First-principles data

Formula	Space group	Case	Method	Remark	Result
Ag2Mg2Sr2Si3Ge	#5	-	PBEsol	-	Θ_D (elastic) 372.3 K
Bi2AlGa	#122	-	PET-MAD-S 1.6 (machine-learned potential)	-	elastic constant C44 31.41 GPa; Voigt-Reuss-Hill Poisson ratio ν_VRH 0.272; polycrystalline longitudinal sound velocity 3.364 km/s; transverse acoustic velocity v_T in polycrystalline form 1.883 km/s; Θ_D (elastic) 196.0 K
ZnAg2SiO4	#7	(001) plane strained biaxially by +1.5%	rVV10	-	calculated band gap E_g 0.5 eV
Mg2SeTe	R-3m	-0.8% biaxial strain in the (0001) plane	PET-OMAD-S (machine-learned potential)	-	elastic strain energy 0.983 meV per atom; avg. in-plane stress (+ = tension) -0.870 GPa
K2RbCsOI2	#107	-	PET-MAD-S 1.6 (machine-learned potential)	-	elastic constant C44 5.00 GPa; Voigt-Reuss-Hill Poisson ratio ν_VRH 0.242
B5AlN4As2	#156	-	PET-OMat-S (machine-learned potential)	-	lowest ω_opt(Γ) (< 0 if imaginary) 73.10 cm^-1
InSbTeSSe	#6	-	rSCAN	doubtful: it includes the strain energy of another functional's geometry	formation energy -0.3 eV per atom
Ga3In5As8	#160	-	PBEsol	-	formation energy -0.2 eV per atom